AgCsO2 in No. 15 | SevenNet-l3i5+D3(BJ) (machine-learned potential) | lowest q = 0 optical phonon frequency ν_opt (minus sign if imaginary) 48.01 1/cm
Ag2HgBr2I2 in P1 | AM05 | electron band mass 0.26 m0
rhombohedral AlBiO3 | MACE-MPA-0 (machine-learned potential) | heat of formation -2.23 eV per atom
MgCaO2 in R-3m, -2.4% biaxial strain in the (0001) plane | GGA-PBEsol | static εr 12.5
BiCaO3 in No. 146, pressure: 15 GPa | r2SCAN+D3(BJ)-ATM | average volume per atom 12.9 Å³ per atom
ZrSn2S4Se2 in P3m1, +1.5% uniaxial strain along [11-20] | HSE06+D3(BJ) | theoretical min. direct gap 1.857 eV | E(ε) − E(0) 1.920 meV per atom | uniaxial stress σ (positive in tension) 1.796 GPa
CrIrTe in No. 63, shear strain of +1.2% between the [010] and [001] directions | DFT-LDA | DOS near EF (about ±0.2 eV) 0.408 states/eV per atom
GaIn5P6 in No. 21 | HSE | theoretical band gap Eg 1.54 eV
GaRu3 in No. 225, cell parameters taken from Fe3Ga | HSE12s | lowest q = 0 optical phonon frequency ν_opt (minus sign if imaginary) 184.4 1/cm
Au6PdZn in No. 139 | PET-MAD-S 1.6 (machine-learned potential) | VRH shear modulus G 24.14 GPa | aggregate Young's modulus Y (VRH) 67.84 GPa | C11 141.2 GPa | C12 113.2 GPa | C13 106.8 GPa | C33 139.8 GPa
Al2BaSe6Si in No. 1 | DFT-LDA | heat of formation -1.02 eV per atom
LaYTl2S4 in P2/m | GGA-PBEsol | one-third of the trace of the high-frequency dielectric tensor 7.465 | n∞ (orientational average) 2.732